Calculated properties

Task: estimate the HSE03+SOC result for Hf₄Ru₅Zn in P4/mmm (at 15 GPa).
Answer: density of states within about 0.2 eV of the Fermi energy 0.261 states/eV per atom

Task: estimate the mBEEF result for B2 RuV in Pm3̄m.
Answer: density of states within about 0.2 eV of the Fermi energy 1.566 states/eV per atom and mean magnitude of the group velocity on the Fermi surface 3.277 10⁵ m/s

Q: What does mTASK give for B2 InPd (+3% biaxial strain in the (111) plane, other dimensions held)?
A: The density of states within about 0.2 eV of the Fermi energy is 0.343 states/eV per atom and the mean magnitude of the group velocity on the Fermi surface is 10.54 10⁵ m/s.

Q: What does PBEsol give for Pd₃Sn₄ in C2/m?
A: The density of states within about 0.2 eV of the Fermi energy is 0.350 states/eV per atom.

Q: What does r²SCAN give for Cr₃Ir in Pm3̄n (-1.5% biaxial strain in the (001) plane)?
A: The density of states within about 0.2 eV of the Fermi energy is 1.404 states/eV per atom, the E(ε) − E(0) is 9.201 meV atom⁻¹ and the mean in-plane stress σ∥ (positive = tensile) is -8.368 GPa.

Task: estimate the TASK result for Al₂Co₃Mn in Cmmm (at 8 GPa).
Answer: density of states within about 0.2 eV of the Fermi energy 0.369 states/eV per atom, spin polarization near the Fermi level 32.66 % and max. atomic spin moment ms 3.452 μB

Task: estimate the r²SCAN result for PbPd₂Sc₂ in P4/mbm (+3% biaxial strain in the (110) plane, other dimensions held).
Answer: density of states within about 0.2 eV of the Fermi energy 0.527 states/eV per atom, E(ε) − E(0) 22.80 meV atom⁻¹ and mean in-plane stress σ∥ (positive = tensile) 5.748 GPa

Task: estimate the TM result for W3Pt in Pm-3n (+2% biaxial strain in the (001) plane).
Answer: density of states within about 0.2 eV of the Fermi energy 0.923 states/eV per atom, E(ε) − E(0) 25.71 meV atom⁻¹ and mean in-plane stress σ∥ (positive = tensile) 12.74 GPa

Task: estimate the r²SCAN+D3(BJ) result for SnTe₂ in P3̄m1.
Answer: density of states within about 0.2 eV of the Fermi energy 0.508 states/eV per atom and mean magnitude of the group velocity on the Fermi surface 8.200 10⁵ m/s

Task: estimate the r²SCAN+SOC result for CdScAu in P-62m.
Answer: density of states within about 0.2 eV of the Fermi energy 0.661 states/eV per atom

Q: What does PBEsol give for AsPt₅Sc in P4/mmm?
A: The density of states within about 0.2 eV of the Fermi energy is 0.228 states/eV per atom, the Voigt–Reuss–Hill shear modulus is 81.36 GPa, the aggregate Young's modulus Y (VRH) is 216.8 GPa, the elastic tensor component C11 is 308.2 GPa, the elastic tensor component C12 is 177.5 GPa and the elastic tensor component C13 is 168.2 GPa.

Task: estimate the LDA result for BaMgIn3 in I-4m2 (at 3 GPa).
Answer: density of states within about 0.2 eV of the Fermi energy 0.305 states/eV per atom

Task: estimate the OFR2 result for Ca₂LiO₆Ru in I4/m.
Answer: density of states within about 0.2 eV of the Fermi energy 0.366 states/eV per atom, spin polarization near the Fermi level 75.25 % and max. atomic spin moment ms 0.618 μB

Q: What does MS-B86bl give for Mo₃V₅ in P4/mmm (-1.2% uniaxial strain along [001])?
A: The density of states within about 0.2 eV of the Fermi energy is 1.032 states/eV per atom.

Q: What does rev-vdW-DF2 give for HgSSnTe in P2₁/m?
A: The density of states within about 0.2 eV of the Fermi energy is 0.291 states/eV per atom.

Task: estimate the r²SCAN+SOC result for CoHfIrSc in F4̄3m.
Answer: density of states within about 0.2 eV of the Fermi energy 0.298 states/eV per atom, max. atomic spin moment ms 1.445 μB and largest orbital moment magnitude on any atom 0.043 μB

Task: estimate the HSE06 result for IrPd₃Y₂ in R3̄m.
Answer: density of states within about 0.2 eV of the Fermi energy 0.595 states/eV per atom

Task: estimate the PBEsol result for AlCa₂Si₃Zn₄ in C222 (remark: doubtful).
Answer: density of states within about 0.2 eV of the Fermi energy 0.216 states/eV per atom

Task: estimate the PBEsol result for Ag₃La₂Pt₃ in Amm2 (+2.4% biaxial strain in the (001) plane).
Answer: density of states within about 0.2 eV of the Fermi energy 0.502 states/eV per atom, E(ε) − E(0) 9.118 meV atom⁻¹ and mean in-plane stress σ∥ (positive = tensile) 2.531 GPa

Task: estimate the HSE06 result for Dy2CuGa in P4/mmm (-0.75% uniaxial strain along [001]) (remark: not the ground state).
Answer: density of states within about 0.2 eV of the Fermi energy 0.565 states/eV per atom, spin polarization near the Fermi level 19.19 %, max. atomic spin moment ms 5.111 μB, E(ε) − E(0) 0.257 meV atom⁻¹ and uniaxial stress (+ tensile, − compressive) -0.520 GPa

Q: What does BEEF-vdW give for CoRh₈ in I4/mmm (at 4 GPa)?
A: The density of states within about 0.2 eV of the Fermi energy is 1.538 states/eV per atom, the spin polarization near the Fermi level is 12.50 % and the max. atomic spin moment ms is 1.498 μB.

Task: estimate the r²SCAN result for Ir₂SiZr in Cmcm (-2.25% biaxial strain in the (010) plane).
Answer: density of states within about 0.2 eV of the Fermi energy 0.544 states/eV per atom, E(ε) − E(0) 23.86 meV atom⁻¹ and mean in-plane stress σ∥ (positive = tensile) -11.03 GPa

Task: estimate the r²SCAN result for C15 Cr₂Nb in Fd3̄m (at 1.5 GPa).
Answer: density of states within about 0.2 eV of the Fermi energy 1.012 states/eV per atom

Q: What does SCAN+rVV10 give for L12 MnPt3 in Pm-3m?
A: The density of states within about 0.2 eV of the Fermi energy is 0.639 states/eV per atom, the mean magnitude of the group velocity on the Fermi surface is 4.869 10⁵ m/s, the spin polarization near the Fermi level is 30.63 % and the max. atomic spin moment ms is 4.017 μB.
Experiment gives MnPt3 (Pm-3m) an ordered moment of 3.64 μB (Cu3Au type, for Mn).

Task: estimate the vdW-DF3-opt2 result for Ta2Cr3C2N3 in P3m1 (on the lattice of Ta2Mo3C2N3).
Answer: density of states within about 0.2 eV of the Fermi energy 0.345 states/eV per atom

Task: estimate the r²SCAN+rVV10 result for 1T-NbSe₂ (-1.2% uniaxial strain along [11-20]).
Answer: density of states within about 0.2 eV of the Fermi energy 0.575 states/eV per atom, mean magnitude of the group velocity on the Fermi surface 4.725 10⁵ m/s, E(ε) − E(0) 1.185 meV atom⁻¹ and uniaxial stress (+ tensile, − compressive) -1.497 GPa

Task: estimate the r²SCAN+rVV10 result for Mo₃NiW₂ in Cm.
Answer: density of states within about 0.2 eV of the Fermi energy 0.775 states/eV per atom

Task: estimate the PBEsol result for Co₂Cu₅ in R3̄m.
Answer: density of states within about 0.2 eV of the Fermi energy 0.482 states/eV per atom, spin polarization near the Fermi level -34.99 % and max. atomic spin moment ms 1.583 μB

Q: What does r²SCAN give for BIr in Cmcm (+1.5% biaxial strain in the (010) plane)?
A: The density of states within about 0.2 eV of the Fermi energy is 0.102 states/eV per atom, the E(ε) − E(0) is 9.321 meV atom⁻¹ and the mean in-plane stress σ∥ (positive = tensile) is 8.428 GPa.

Q: What does HSE06 give for Mn₄N in Pm3̄m (+1.5% biaxial strain in the (110) plane)?
A: The density of states within about 0.2 eV of the Fermi energy is 0.491 states/eV per atom, the spin polarization near the Fermi level is -28.34 % and the max. atomic spin moment ms is 3.945 μB.
In the lab, unstrained Mn4N (perovskite type, Pm-3m) shows an ordered moment of 0.9 μB (for Mn, Mn(f) site, antiparallel to Mn(e)).

Q: What does PBEsol give for FeGa₄Sc₂Sn₂ in I4/mmm (-0.75% biaxial strain in the (001) plane) (remark: doubtful)?
A: The density of states within about 0.2 eV of the Fermi energy is 0.274 states/eV per atom.

Q: What does HSE06 give for AlCo₄Mn₂Sn in R3̄m?
A: The density of states within about 0.2 eV of the Fermi energy is 0.428 states/eV per atom, the spin polarization near the Fermi level is -40.69 % and the max. atomic spin moment ms is 3.971 μB.